With r2SCAN meta-GGA, we obtain for CsIrS₂ (space group P6₃/mmc) a harmonic average of the effective mass of holes over crystal directions of 0.843 mₑ, an isotropic shear modulus μ (Hill approximation) of 43.22 GPa, a Hill-averaged Young's modulus of 109.0 GPa, an elastic stiffness coefficient c11 of 164.9 GPa and an elastic stiffness coefficient c12 of 57.56 GPa.
Calculations on Sr4SeTe3 (space group Cmmm) (-2.4% uniaxial strain along [100]) with MVS yield a harmonic average of the effective mass of holes over crystal directions of 0.439 mₑ.
Calculations on AsRuSe (space group P2₁) with GLLB-SC yield a harmonic average of the effective mass of holes over crystal directions of 0.869 mₑ.
Calculations on CS2 (space group P42/mnm) with DFT-LDA (remark: doubtful) yield a harmonic average of the effective mass of holes over crystal directions of 0.969 mₑ.
With DFT (PBEsol), we obtain for ordered MgS₀.₂₅Se₀.₅Te₀.₂₅ (space group C222) ([001] axis strained uniaxially by -1.6%) (remark: doubtful) a harmonic average of the effective mass of holes over crystal directions of 1.240 mₑ.
With r2SCAN meta-GGA, we obtain for ordered In₀.₅Al₀.₅Se (space group I4̄2d) (under 2 GPa pressure) a harmonic average of the effective mass of holes over crystal directions of 0.427 mₑ.
With r²SCAN+rVV10, we obtain for C₃H₅ClN₂S (space group P2₁/c) a harmonic average of the effective mass of holes over crystal directions of 3.645 mₑ.
Calculations on AlB₄P₅ (space group Imm2) with r2SCAN meta-GGA (remark: doubtful) yield a harmonic average of the effective mass of holes over crystal directions of 0.362 mₑ.
With TASK, we obtain for N₂OTaY (space group P4mm) (under 10 GPa pressure) a harmonic average of the effective mass of holes over crystal directions of 0.557 mₑ.
With LAK, we obtain for ordered Mg₁.₅Zn₀.₅TiSiO₆ (space group P1) (remark: doubtful) a harmonic average of the effective mass of holes over crystal directions of 4.382 mₑ.
With TPSS, we obtain for HfZr2SiO8 (space group Pmmn) a harmonic average of the effective mass of holes over crystal directions of 2.210 mₑ.
With r2SCAN meta-GGA, we obtain for vacancy-ordered double perovskite Br₆Cs₂Te (ε = +1.5% along [001], all other strain components zero) (remark: doubtful) a harmonic average of the effective mass of holes over crystal directions of 1.699 mₑ.